DFT results

We ran r²SCAN on Zn3Al2 in No. 166 and found that its enthalpy of formation is 0.03 eV/atom.
When HgInBr in No. 129 is calculated with r2SCAN+rVV10, the enthalpy of formation is -0.43 eV/atom.
When La2Au7Al12 in No. 147 is calculated with r²SCAN, the enthalpy of formation is -0.58 eV/atom.
We ran r²SCAN on ZnO in No. 108 and found that its enthalpy of formation is -1.54 eV/atom. Measurements on ZnO (zincite, P63mc) find a formation enthalpy of -348.28 kJ/mol, or -1.8048 eV/atom (298 K).
When ZrIrPdZn in I-4m2 is calculated with r²SCAN, the enthalpy of formation is -0.73 eV/atom.
When YScMg4 in Immm is calculated with r²SCAN, the enthalpy of formation is -0.03 eV/atom.
We ran r²SCAN on Zr3Ir2CuZn2Al in No. 38 and found that its enthalpy of formation is -0.70 eV/atom.
We ran r2SCAN+rVV10 on PtPSe4 in No. 12 and found that its enthalpy of formation is -0.22 eV/atom.